Relaxed structures from a DFT study of Hf on Al's site next to Zr on Al's site in Al2O3 (R-3c)

They can include metastable forms and reference structures, such as a clean host or a free molecule. Learned potentials proposed many of the starting structures, and made any amorphous part.

A periodic cell (Al74HfO114Zr, charge +1, net moment 1 μB), relaxed in HSE06:
190
Lattice="4.7529 10.9763 -4.3267 7.1293 -9.6043 -4.3267 -11.8822 -1.372 -4.3267" pbc="T T T"
O -0.732 -1.486 -11.907
O 1.651 0.115 -11.898
O -0.911 1.371 -11.898
Al 0 -0.011 -11.073
Al -0.001 -2.753 -10.585
Al -2.376 1.375 -10.581
Al 2.376 1.372 -10.573
O 0.715 -1.272 -9.766
O 5.497 1.255 -9.766
O 0.917 4.133 -9.766
O -1.645 -5.369 -9.73
O -3.825 -4.118 -9.74
O 0.918 -4.121 -9.735
O -1.649 -2.858 -9.742
O 3.103 -2.864 -9.741
O -4.023 -1.266 -9.749
O 5.49 -1.265 -9.745
O -1.464 -0.007 -9.745
O 3.294 0.003 -9.713
O -4.016 1.26 -9.73
O 0.732 1.262 -9.713
O -1.656 2.861 -9.741
O 3.103 2.851 -9.713
O -3.826 4.116 -9.728
O -1.652 5.382 -9.735
Al -4.753 -5.482 -8.891
Al -0.001 -5.487 -8.89
Al -2.391 -1.387 -8.905
Al 2.361 -1.408 -8.922
Al 7.149 -1.377 -8.905
Al -4.731 2.747 -8.88
Al 4.792 2.749 -8.922
Al -0.024 2.776 -8.922
Al -2.375 6.86 -8.89
Al -0.062 -0.022 -8.452
Al 4.803 -0.043 -8.452
Al 2.388 4.181 -8.452
Al -4.753 -8.224 -8.398
Al -2.377 -4.12 -8.418
Al 2.371 -4.143 -8.413
Al -4.742 0.009 -8.415
Al 9.51 0.002 -8.418
Al -2.397 4.134 -8.413
Al -4.76 8.229 -8.398
O -0.926 -9.604 -7.571
O -3.102 -8.348 -7.571
O -0.734 -6.757 -7.571
O -5.483 -6.747 -7.567
O -3.298 -5.483 -7.58
O 1.449 -5.502 -7.571
O -5.482 -4.235 -7.572
O -0.732 -4.237 -7.574
O 4.02 -4.229 -7.569
O 1.644 -2.696 -7.563
O -3.107 -2.642 -7.58
O 6.407 -2.633 -7.582
O -5.631 -1.399 -7.581
O -0.945 -1.386 -7.583
O 3.829 -1.391 -7.587
O 8.594 -1.369 -7.58
O 1.554 -0.288 -7.609
O -3.108 -0.116 -7.582
O 6.425 -0.125 -7.583
O -5.464 1.494 -7.568
O -0.742 1.495 -7.587
O 4.225 1.49 -7.609
O 8.789 1.485 -7.574
O -3.296 2.749 -7.569
O 6.266 2.772 -7.563
O 1.35 2.914 -7.609
O -5.47 4.009 -7.561
O -0.781 4.041 -7.563
O 4.042 4.012 -7.587
O 8.793 4.006 -7.571
O -7.85 5.602 -7.572
O -3.113 5.612 -7.571
O 1.649 5.627 -7.583
O -5.674 6.857 -7.568
O -0.927 6.869 -7.574
O -3.109 8.13 -7.571
Zr 2.376 1.372 -6.814
Al -7.123 -6.861 -6.726
Al -2.386 -6.855 -6.746
Al 2.373 -6.865 -6.726
Al -4.741 -2.762 -6.731
Al -0.021 -2.756 -6.738
Al 4.771 -2.757 -6.736
Al 9.515 -2.725 -6.731
Al -7.084 1.412 -6.694
Al -2.397 1.362 -6.736
Al 7.15 1.36 -6.739
Al -4.755 5.494 -6.726
Al 0 5.513 -6.739
Al 4.755 5.51 -6.736
Al -2.367 9.61 -6.746
Al 2.385 -9.601 -6.258
Al -4.76 -5.482 -6.258
Al 0.002 -5.49 -6.254
Al 2.373 -1.5 -6.26
Al -2.398 -1.384 -6.267
Al 7.15 -1.385 -6.267
Al -0.109 2.811 -6.26
Al 4.865 2.806 -6.259
Al -2.379 6.859 -6.254
Al 2.377 6.885 -6.267
Al 4.737 -5.483 -6.243
Al -7.096 -1.38 -6.223
Al -9.516 2.776 -6.223
Al -4.74 2.756 -6.242
Al 7.133 6.843 -6.243
O 3.11 -8.12 -5.409
O 0.929 -6.857 -5.415
O 5.667 -6.857 -5.401
O -1.65 -5.589 -5.418
O 3.101 -5.604 -5.401
O 7.849 -5.592 -5.385
O -8.778 -4.012 -5.401
O -4.027 -4.003 -5.415
O 0.723 -4.012 -5.403
O 5.484 -4.016 -5.407
O -6.204 -2.751 -5.403
O 3.31 -2.793 -5.401
O -1.461 -2.744 -5.422
O -8.779 -1.479 -5.426
O -4.031 -1.488 -5.413
O 0.717 -1.496 -5.407
O 5.514 -1.524 -5.418
O 3.203 -0.068 -5.404
O -6.391 0.115 -5.385
O -1.701 0.102 -5.418
O -8.589 1.369 -5.426
O -3.844 1.375 -5.407
O 0.716 1.376 -5.404
O 5.69 1.369 -5.407
O -6.395 2.636 -5.401
O -1.697 2.646 -5.401
O 3.21 2.808 -5.404
O -4.028 4.233 -5.401
O 0.722 4.243 -5.407
O 5.516 4.263 -5.401
O -1.46 5.496 -5.403
O 3.315 5.538 -5.418
O 0.731 6.753 -5.422
O 5.489 6.757 -5.407
O 3.103 8.351 -5.414
O 0.923 9.605 -5.415
Al 4.752 -8.234 -4.564
Al -2.382 -4.096 -4.578
Al 2.368 -4.136 -4.554
Al -0.115 -0.059 -4.562
Al 4.861 -0.071 -4.561
Al -9.506 0 -4.564
Al -4.747 -0.003 -4.564
Al -2.39 4.133 -4.554
Al 2.383 4.245 -4.562
Al 4.748 8.229 -4.564
Al 2.402 -6.851 -4.087
Al 0.002 -2.758 -4.088
Al 4.751 -2.774 -4.08
Al -4.756 -2.741 -4.092
Al -7.123 1.368 -4.072
Al -2.401 1.388 -4.08
Hf 2.376 1.372 -4.059
Al -0.013 5.493 -4.088
Al 4.779 5.502 -4.08
O -0.923 -4.111 -3.255
O -3.111 -2.849 -3.254
O -5.476 -1.263 -3.253
O -0.773 -1.284 -3.254
O 1.65 5.428 -3.254
O 1.652 -5.38 -3.243
O 3.831 -4.127 -3.235
O 1.65 -2.875 -3.241
O 4.043 -1.272 -3.229
O 1.37 -0.137 -3.209
O -3.303 0.005 -3.245
O -5.478 1.262 -3.241
O -0.746 1.251 -3.229
O 4.186 1.255 -3.209
O -3.113 2.862 -3.235
O 1.573 2.998 -3.209
O -0.939 4.125 -3.241
O 3.833 4.137 -3.229
Al -2.398 -1.373 -2.404
Al 2.389 -1.431 -2.367
Al -0.058 2.763 -2.367
Al -0.023 -0.025 -1.896
O 0.919 -1.383 -1.059
O -1.656 -0.112 -1.077
O 0.732 1.482 -1.099

A periodic cell (Al74HfO114Zr), relaxed in HSE06:
190
Lattice="4.7529 10.9763 -4.3267 7.1293 -9.6043 -4.3267 -11.8822 -1.372 -4.3267" pbc="T T T"
O -0.733 -1.485 -11.905
O 1.651 0.115 -11.899
O -0.911 1.372 -11.899
Al 0.002 -0.009 -11.067
Al 0 -2.752 -10.585
Al -2.372 1.375 -10.579
Al 2.376 1.372 -10.565
O 0.716 -1.276 -9.77
O 5.499 1.259 -9.77
O 0.913 4.134 -9.77
O -1.648 -5.37 -9.728
O -3.824 -4.116 -9.737
O 0.916 -4.124 -9.737
O -1.647 -2.858 -9.74
O 3.099 -2.863 -9.743
O -4.016 -1.265 -9.75
O 5.489 -1.261 -9.744
O -1.461 -0.007 -9.744
O 3.298 0.001 -9.72
O -4.01 1.262 -9.728
O 0.728 1.259 -9.721
O -1.653 2.864 -9.743
O 3.102 2.857 -9.721
O -3.826 4.119 -9.729
O -1.654 5.385 -9.737
Al -4.752 -5.481 -8.89
Al -0.002 -5.49 -8.891
Al -2.386 -1.383 -8.902
Al 2.36 -1.399 -8.915
Al 7.143 -1.373 -8.902
Al -4.731 2.747 -8.883
Al 4.785 2.744 -8.915
Al -0.016 2.772 -8.915
Al -2.378 6.864 -8.891
Al -4.751 -8.224 -8.404
Al -2.376 -4.121 -8.417
Al 2.371 -4.144 -8.414
Al -4.744 0.006 -8.416
Al -0.044 -0.019 -8.439
Al 4.791 -0.028 -8.439
Al 9.51 0.004 -8.417
Al -2.399 4.135 -8.414
Al 2.381 4.164 -8.439
Al -4.761 8.231 -8.404
O -0.926 -9.604 -7.572
O -3.103 -8.347 -7.572
O -0.734 -6.756 -7.572
O -5.484 -6.747 -7.568
O -3.297 -5.483 -7.578
O 1.449 -5.505 -7.572
O -5.481 -4.239 -7.57
O -0.732 -4.238 -7.574
O 4.02 -4.232 -7.571
O 1.644 -2.71 -7.562
O -3.105 -2.644 -7.578
O 6.409 -2.634 -7.58
O -5.618 -1.408 -7.582
O -0.946 -1.387 -7.582
O 3.837 -1.401 -7.597
O 8.595 -1.366 -7.578
O 1.557 -0.309 -7.609
O -3.11 -0.117 -7.58
O 6.427 -0.125 -7.582
O -5.463 1.496 -7.569
O -0.757 1.494 -7.597
O 4.242 1.504 -7.609
O 8.789 1.486 -7.574
O -3.299 2.75 -7.571
O 6.278 2.78 -7.562
O 1.329 2.923 -7.609
O -5.47 4.012 -7.563
O -0.794 4.048 -7.562
O 4.048 4.025 -7.597
O 8.796 4.008 -7.572
O -7.848 5.606 -7.57
O -3.116 5.614 -7.572
O 1.648 5.629 -7.582
O -5.674 6.858 -7.568
O -0.929 6.869 -7.574
O -3.109 8.13 -7.572
Al -7.122 -6.861 -6.726
Al -2.386 -6.858 -6.741
Al 2.371 -6.866 -6.726
Al -4.74 -2.764 -6.729
Al -0.018 -2.756 -6.737
Al 4.771 -2.756 -6.735
Al 9.516 -2.722 -6.729
Al -7.094 1.399 -6.706
Al -2.397 1.363 -6.735
Zr 2.376 1.372 -6.718
Al 7.148 1.363 -6.737
Al -4.756 5.496 -6.726
Al -0.002 5.51 -6.737
Al 4.754 5.511 -6.735
Al -2.37 9.612 -6.741
Al 2.383 -9.599 -6.259
Al -4.761 -5.484 -6.259
Al -0.001 -5.493 -6.252
Al 2.375 -1.495 -6.267
Al -2.397 -1.385 -6.264
Al 7.15 -1.383 -6.264
Al -0.106 2.807 -6.267
Al 4.86 2.805 -6.267
Al -2.382 6.864 -6.252
Al 2.375 6.885 -6.264
Al 4.74 -5.486 -6.245
Al -7.102 -1.375 -6.23
Al -9.517 2.77 -6.23
Al -4.745 2.754 -6.245
Al 7.133 6.849 -6.245
O 3.113 -8.12 -5.411
O 0.93 -6.86 -5.416
O 5.669 -6.854 -5.401
O -1.653 -5.591 -5.418
O 3.102 -5.606 -5.403
O 7.849 -5.588 -5.381
O -8.781 -4.011 -5.401
O -4.029 -4.005 -5.414
O 0.72 -4.018 -5.401
O 5.486 -4.019 -5.407
O 3.311 -2.804 -5.406
O -6.204 -2.748 -5.402
O -1.465 -2.75 -5.423
O -8.781 -1.482 -5.423
O -4.03 -1.49 -5.41
O 0.711 -1.505 -5.408
O 5.523 -1.529 -5.412
O 3.232 -0.126 -5.395
O -6.388 0.113 -5.381
O -1.71 0.098 -5.412
O -8.585 1.37 -5.423
O -3.848 1.375 -5.408
O 0.65 1.38 -5.395
O 5.7 1.369 -5.408
O -6.395 2.634 -5.401
O -1.708 2.651 -5.406
O 3.245 2.863 -5.395
O -4.031 4.233 -5.403
O 0.717 4.253 -5.408
O 5.525 4.27 -5.407
O -1.464 5.502 -5.401
O 3.315 5.548 -5.412
O 0.727 6.76 -5.423
O 5.49 6.761 -5.408
O 3.1 8.352 -5.41
O 0.922 9.608 -5.414
Al 4.756 -8.232 -4.565
Al -2.383 -4.102 -4.575
Al 2.367 -4.136 -4.556
Al -0.112 -0.055 -4.552
Al 4.857 -0.069 -4.552
Al -9.506 0 -4.572
Al -4.748 -0.004 -4.564
Al -2.39 4.134 -4.556
Al 2.384 4.241 -4.552
Al 4.746 8.23 -4.564
Al 2.403 -6.85 -4.088
Al 0 -2.754 -4.089
Al 4.75 -2.772 -4.082
Al -4.759 -2.742 -4.091
Al -7.125 1.366 -4.077
Al -2.401 1.388 -4.082
Hf 2.376 1.372 -4.126
Al -0.01 5.493 -4.089
Al 4.778 5.501 -4.082
O -0.924 -4.108 -3.253
O -3.115 -2.849 -3.251
O -5.477 -1.263 -3.252
O -0.788 -1.291 -3.255
O 1.651 5.444 -3.255
O 1.654 -5.378 -3.244
O 3.832 -4.129 -3.236
O 1.65 -2.877 -3.242
O 4.05 -1.285 -3.215
O 1.345 -0.152 -3.214
O -3.308 0.006 -3.244
O 4.212 1.242 -3.214
O -5.479 1.263 -3.241
O -0.763 1.252 -3.215
O -3.117 2.862 -3.236
O 1.571 3.027 -3.214
O -0.941 4.126 -3.242
O 3.841 4.151 -3.215
Al -2.401 -1.373 -2.402
Al 2.381 -1.416 -2.379
Al -0.042 2.762 -2.379
Al -0.017 -0.022 -1.904
O 0.914 -1.384 -1.055
O -1.655 -0.113 -1.075
O 0.729 1.485 -1.096

A periodic cell (Al74HfO114Zr, charge -1, net moment 1 μB), relaxed in HSE06:
190
Lattice="4.7529 10.9763 -4.3267 7.1293 -9.6043 -4.3267 -11.8822 -1.372 -4.3267" pbc="T T T"
O -0.729 -1.476 -11.897
O 1.65 0.112 -11.898
O -0.934 1.379 -11.878
Al -0.001 0 -11.06
Al 0.003 -2.742 -10.58
Al -2.372 1.374 -10.57
Al 2.379 1.366 -10.588
O 3.087 -2.857 -9.751
O 5.497 -1.263 -9.757
O 3.303 -0.021 -9.778
O 5.504 1.25 -9.788
O 3.103 2.854 -9.754
O -1.663 -5.354 -9.68
O -3.843 -4.075 -9.674
O 0.915 -4.12 -9.734
O -1.641 -2.848 -9.728
O -4.003 -1.265 -9.746
O 0.723 -1.262 -9.745
O -1.455 -0.004 -9.738
O -4.01 1.259 -9.733
O 0.727 1.259 -9.742
O -1.654 2.857 -9.741
O -3.824 4.118 -9.736
O 0.923 4.118 -9.727
O -1.658 5.387 -9.725
Al 4.762 2.721 -8.951
Al -4.779 -5.451 -8.85
Al 0.001 -5.488 -8.885
Al -2.371 -1.373 -8.892
Al 2.378 -1.375 -8.919
Al 7.144 -1.38 -8.896
Al -4.742 2.742 -8.889
Al -0.005 2.749 -8.903
Al -2.377 6.868 -8.894
Al 4.782 -0.042 -8.462
Al -4.761 -8.213 -8.357
Al -2.38 -4.114 -8.389
Al 2.369 -4.117 -8.416
Al -4.748 -0.002 -8.417
Al -0.005 -0.001 -8.424
Al 9.514 -0.002 -8.418
Al -2.383 4.122 -8.417
Al 2.394 4.109 -8.406
Al -4.761 8.236 -8.417
O 4.084 1.442 -7.722
O -0.924 -9.606 -7.579
O -3.104 -8.343 -7.551
O -0.728 -6.747 -7.563
O 1.453 -5.484 -7.569
O -5.497 -4.226 -7.552
O -0.726 -4.226 -7.562
O 4.001 -4.224 -7.56
O -3.091 -2.63 -7.557
O 1.639 -2.64 -7.579
O 6.387 -2.617 -7.567
O -5.623 -1.407 -7.59
O -0.917 -1.369 -7.574
O 3.841 -1.411 -7.628
O 8.589 -1.359 -7.566
O -3.104 -0.117 -7.576
O 1.66 -0.135 -7.625
O 6.417 -0.122 -7.589
O -5.451 1.495 -7.565
O -0.76 1.48 -7.607
O 8.788 1.48 -7.575
O -3.292 2.749 -7.572
O 1.451 2.73 -7.594
O 6.254 2.726 -7.602
O -5.455 4.015 -7.572
O -0.748 4.001 -7.605
O 4.082 4.016 -7.637
O 8.771 4.005 -7.568
O -7.855 5.621 -7.565
O -3.111 5.608 -7.579
O -5.669 6.867 -7.558
O -0.926 6.858 -7.572
O -3.103 8.126 -7.587
O -5.502 -6.74 -7.523
O -3.305 -5.47 -7.531
O 1.655 5.578 -7.544
O -7.945 2.85 -7.432
Al 2.462 1.325 -6.864
Al 4.778 5.511 -6.758
Al -2.368 9.609 -6.757
Al -7.141 -6.861 -6.719
Al -2.38 -6.855 -6.719
Al 2.37 -6.863 -6.738
Al -4.74 -2.752 -6.726
Al -0.006 -2.746 -6.73
Al 4.747 -2.742 -6.734
Al 9.505 -2.714 -6.701
Al 7.16 1.346 -6.737
Al -7.092 1.421 -6.696
Al -2.393 1.363 -6.734
Al -4.751 5.493 -6.731
Al -0.035 5.476 -6.723
Al 2.389 -9.605 -6.264
Al -7.1 -1.362 -6.256
Al -2.381 -1.378 -6.252
Al 2.375 -1.406 -6.278
Al -0.041 2.698 -6.279
Al 4.867 2.747 -6.346
Al -2.394 6.87 -6.255
Al 2.39 6.863 -6.25
Al -4.76 -5.493 -6.226
Al 0 -5.488 -6.248
Al 4.721 -5.465 -6.245
Al 7.136 -1.377 -6.249
Al -4.739 2.752 -6.246
Al 7.151 6.873 -6.249
Al -9.586 2.788 -6.14
O 3.264 2.499 -5.723
O 3.195 0.011 -5.54
O 0.822 1.271 -5.528
O 3.459 5.624 -5.488
O 3.11 -8.122 -5.414
O 0.932 -6.868 -5.428
O 5.626 -6.844 -5.378
O -1.65 -5.601 -5.408
O 3.093 -5.598 -5.405
O -8.766 -3.986 -5.416
O -4.025 -4.009 -5.394
O 0.731 -4.011 -5.413
O 5.466 -3.997 -5.393
O 3.294 -2.759 -5.415
O -6.204 -2.742 -5.41
O -1.461 -2.748 -5.423
O -8.784 -1.462 -5.433
O -4.021 -1.491 -5.405
O 0.724 -1.502 -5.415
O 5.494 -1.501 -5.415
O -6.386 0.114 -5.382
O -1.675 0.1 -5.409
O -8.58 1.387 -5.382
O -3.841 1.365 -5.41
O 5.724 1.355 -5.441
O -6.366 2.634 -5.367
O -1.685 2.617 -5.415
O -4.027 4.233 -5.405
O 0.485 4.222 -5.441
O 5.514 4.221 -5.421
O -1.519 5.53 -5.39
O 0.734 6.735 -5.396
O 5.554 6.784 -5.393
O 3.105 8.356 -5.408
O 0.922 9.599 -5.415
O 7.8 -5.566 -5.27
Al 4.743 -8.236 -4.554
Al -2.367 -4.119 -4.563
Al 2.369 -4.115 -4.564
Al -9.524 0.009 -4.573
Al -4.75 -0.007 -4.566
Al -0.04 -0.036 -4.559
Al 4.792 -0.02 -4.603
Zr 2.359 4.011 -4.562
Al -2.382 4.119 -4.566
Al 4.756 8.228 -4.563
Al 2.386 -6.858 -4.101
Al -4.751 -2.753 -4.088
Al 0 -2.74 -4.095
Al 4.739 -2.739 -4.086
Al -7.126 1.369 -4.076
Al -2.391 1.375 -4.091
Hf 2.395 1.494 -4.113
Al -0.037 5.503 -4.054
Al 4.787 5.524 -4.093
O 1.665 -5.376 -3.254
O -0.911 -4.101 -3.288
O -5.472 -1.272 -3.259
O -0.786 -1.289 -3.259
O 4.019 -1.246 -3.257
O 3.831 -4.111 -3.24
O -3.113 -2.872 -3.24
O 1.651 -2.862 -3.25
O 1.319 -0.105 -3.174
O -3.305 -0.004 -3.246
O -5.476 1.256 -3.241
O -0.764 1.264 -3.231
O 4.229 1.267 -3.217
O -3.123 2.856 -3.247
O -0.972 4.13 -3.213
O 1.544 5.474 -3.094
O 1.498 2.935 -2.931
Al -2.393 -1.384 -2.405
Al 2.364 -1.374 -2.402
Al -0.114 2.742 -2.306
Al -0.021 -0.018 -1.897
O -1.664 -0.111 -1.075
O 0.914 -1.384 -1.048
O 0.668 1.466 -1.008

A periodic cell (Al74HfO114Zr, charge +1, net moment 1 μB), relaxed in DD-r2SCAN (32.2% exact exchange):
190
Lattice="4.7188 10.8976 -4.2966 7.0782 -9.5354 -4.2966 -11.797 -1.3622 -4.2966" pbc="T T T"
O -0.727 -1.476 -11.823
O 1.639 0.113 -11.813
O -0.903 1.361 -11.813
Al 0 -0.011 -10.993
Al -0.002 -2.735 -10.511
Al -2.359 1.365 -10.506
Al 2.359 1.362 -10.5
O -1.634 -5.332 -9.661
O -3.799 -4.089 -9.671
O 0.91 -4.093 -9.666
O -1.637 -2.837 -9.673
O 3.08 -2.844 -9.672
O -3.994 -1.258 -9.68
O 0.709 -1.265 -9.698
O 5.451 -1.256 -9.676
O -1.455 -0.007 -9.676
O 5.458 1.247 -9.698
O -3.987 1.251 -9.66
O -1.644 2.84 -9.672
O -3.8 4.086 -9.659
O 0.909 4.104 -9.698
O -1.641 5.344 -9.666
O 3.268 0.004 -9.642
O 0.728 1.253 -9.642
O 3.08 2.829 -9.642
Al 2.342 -1.4 -8.857
Al 4.758 2.728 -8.857
Al -0.024 2.757 -8.857
Al -4.72 -5.443 -8.827
Al -0.002 -5.448 -8.826
Al -2.374 -1.378 -8.84
Al 7.098 -1.367 -8.84
Al -4.697 2.727 -8.816
Al -2.358 6.811 -8.826
Al -2.361 -4.091 -8.359
Al 2.354 -4.115 -8.354
Al -4.708 0.008 -8.356
Al -0.063 -0.024 -8.392
Al 4.77 -0.043 -8.392
Al 9.441 0.001 -8.359
Al -2.382 4.105 -8.354
Al 2.37 4.152 -8.392
Al -4.719 -8.165 -8.34
Al -4.727 8.169 -8.34
O 1.538 -0.293 -7.554
O 4.203 1.479 -7.554
O 1.336 2.9 -7.554
O -0.919 -9.535 -7.516
O -3.081 -8.288 -7.516
O -5.445 -6.699 -7.513
O -0.73 -6.71 -7.517
O 1.439 -5.464 -7.517
O -3.274 -5.444 -7.526
O -5.444 -4.205 -7.518
O -0.728 -4.207 -7.52
O 3.99 -4.198 -7.515
O 1.631 -2.681 -7.509
O -3.086 -2.624 -7.526
O 6.36 -2.615 -7.528
O -5.589 -1.39 -7.526
O -0.939 -1.377 -7.529
O 3.802 -1.381 -7.533
O 8.533 -1.36 -7.526
O -3.086 -0.115 -7.528
O 6.38 -0.124 -7.529
O -5.426 1.483 -7.513
O -0.738 1.484 -7.533
O 8.725 1.473 -7.52
O -3.272 2.729 -7.515
O 6.224 2.753 -7.509
O -5.432 3.981 -7.507
O -0.779 4.014 -7.509
O 4.013 3.983 -7.533
O 8.73 3.978 -7.517
O -7.794 5.561 -7.518
O -3.092 5.572 -7.517
O 1.636 5.587 -7.529
O -5.633 6.807 -7.513
O -0.921 6.82 -7.52
O -3.088 8.073 -7.517
Zr 2.359 1.362 -6.769
Al -7.073 -6.812 -6.677
Al -2.37 -6.806 -6.696
Al 2.355 -6.816 -6.677
Al -4.707 -2.743 -6.682
Al -0.022 -2.738 -6.689
Al 4.737 -2.737 -6.686
Al 9.447 -2.705 -6.682
Al 7.1 1.35 -6.689
Al -2.38 1.352 -6.686
Al -4.722 5.454 -6.677
Al -0.001 5.474 -6.689
Al 4.72 5.471 -6.686
Al -2.351 9.541 -6.696
Al -7.034 1.402 -6.645
Al 2.368 -9.532 -6.214
Al 0.002 -5.451 -6.21
Al -4.727 -5.443 -6.214
Al 4.702 -5.444 -6.198
Al 2.355 -1.492 -6.215
Al -7.045 -1.37 -6.179
Al -2.382 -1.374 -6.223
Al 7.099 -1.375 -6.223
Al -4.707 2.736 -6.198
Al -9.448 2.757 -6.179
Al -0.111 2.792 -6.215
Al 4.833 2.785 -6.215
Al -2.363 6.81 -6.21
Al 2.359 6.835 -6.223
Al 7.082 6.794 -6.198
O 3.088 -8.063 -5.37
O 0.921 -6.808 -5.376
O 5.626 -6.808 -5.362
O 3.079 -5.564 -5.362
O -1.639 -5.549 -5.379
O -8.715 -3.984 -5.362
O -3.999 -3.975 -5.376
O 0.717 -3.985 -5.364
O 5.445 -3.989 -5.368
O 3.286 -2.774 -5.362
O -6.161 -2.731 -5.364
O -1.452 -2.725 -5.383
O -8.716 -1.467 -5.388
O -4.002 -1.477 -5.374
O 0.711 -1.486 -5.367
O 5.476 -1.514 -5.378
O 3.183 -0.074 -5.364
O -1.69 0.1 -5.378
O -8.529 1.358 -5.388
O -3.818 1.365 -5.368
O 0.703 1.366 -5.364
O 5.649 1.359 -5.367
O -6.35 2.618 -5.362
O -1.687 2.627 -5.362
O 3.19 2.794 -5.364
O -3.999 4.201 -5.362
O 0.716 4.213 -5.367
O 5.478 4.233 -5.362
O -1.451 5.457 -5.364
O 3.291 5.499 -5.378
O 0.726 6.706 -5.383
O 5.45 6.71 -5.368
O 3.08 8.29 -5.374
O 0.915 9.536 -5.376
O 7.792 -5.552 -5.346
O -6.345 0.113 -5.346
Al 4.718 -8.175 -4.529
Al -2.366 -4.067 -4.544
Al 2.351 -4.107 -4.52
Al -0.117 -0.06 -4.528
Al 4.828 -0.072 -4.528
Al -9.438 0 -4.529
Al -4.714 -0.003 -4.53
Al -2.374 4.104 -4.52
Al 2.365 4.217 -4.528
Al 4.713 8.169 -4.53
Al 2.386 -6.802 -4.058
Al 4.717 -2.754 -4.051
Al -4.723 -2.722 -4.062
Al 0.001 -2.739 -4.059
Al -2.385 1.378 -4.051
Al -0.014 5.454 -4.059
Al 4.745 5.462 -4.051
Al -7.072 1.358 -4.043
Hf 2.359 1.362 -4.033
O 1.64 -5.343 -3.219
O -0.917 -4.082 -3.231
O 3.803 -4.098 -3.211
O 1.637 -2.855 -3.217
O -3.09 -2.827 -3.229
O -5.438 -1.254 -3.229
O -0.769 -1.277 -3.23
O 4.013 -1.264 -3.204
O 1.359 -0.138 -3.186
O -3.279 0.005 -3.221
O -0.742 1.242 -3.204
O 4.158 1.246 -3.186
O -5.439 1.253 -3.217
O -3.092 2.841 -3.211
O 1.56 2.978 -3.186
O -0.932 4.095 -3.217
O 3.806 4.108 -3.204
O 1.638 5.39 -3.23
Al -2.382 -1.364 -2.385
Al 2.371 -1.422 -2.349
Al -0.058 2.743 -2.349
Al -0.024 -0.025 -1.882
O -1.645 -0.111 -1.068
O 0.728 1.47 -1.091
O 0.911 -1.373 -1.049
